r²SCAN gives Ra4BiAsO [P4/nmm, no. 129] a net magnetization of 0.00 μ_B/atom.

r²SCAN predicts that Hg2MoO5 [P-1, no. 2] has a net magnetization of 0.00 μ_B/atom.

r²SCAN gives Li2TiS2 [P-3m1, no. 164] (remark: the magnetic order is undecided) a net magnetization of 0.00 μ_B/atom.

r²SCAN predicts that Na3AlF6 [R3, no. 146] has a net magnetization of 0.00 μ_B/atom.

r²SCAN predicts that NaCoIn5 [P4/mmm, no. 123] has a net magnetization of 0.07 μ_B/atom.

r²SCAN gives Rb2Mn3Te4 [Ibam, no. 72] a net magnetization of 0.00 μ_B/atom.

r2SCAN+U gives Cs7Fe2F11 [I4/mmm] a net magnetization of 0.00 μ_B/atom.

r2SCAN+rVV10 gives EuICl [P4/nmm, no. 129] a net magnetization of 2.33 μ_B/atom.